Formula, Symmetry, Functional, Theoretical bandgap energy [eV]
SbS, C2/c, r2SCAN+rVV10, 1.1
ordered Cs0.5Li0.5Al2SbTe2, No. 119, HSE06 hybrid DFT, 1.8